Simulation summary

Compound, System, Theory, Remark, Result
"Si(100)-(2×1), with one NH2 and one H on each dimer, and every NH2 on the same side of the row", "band of the Si-H stretch of SiH bonded to three Si (4 modes per cell), 1.2 nm² cell", r²SCAN+rVV10, -, harmonic wavenumber (intensity-weighted mean) 2127 cm-1; anharmonic wavenumber (Morse estimate) 2045 cm-1; harmonic wavenumber with D in place of H 1530 cm-1
"hydroxylated α-cristobalite SiO2(101) (single silanols, 4.9 OH/nm²)", "band of the bend of CH bonded to two C and Ru (mixed with the C-C stretch of CH bonded to two C and Ru; wag of CH2 bonded to two C; the 2nd highest in wavenumber of 5 such; one mode per cell) at the reacting site after the step O-H* + Ru(EtCp)(dmpd) → O-Ru(EtCp)* + Hdmpd (dmpd = 2,4-dimethylpentadienyl), 1.6 nm² cell", rev-vdW-DF2, such values missed their lab check in r2SCAN+rVV10; the product may have lower forms, harmonic wavenumber 1296 cm-1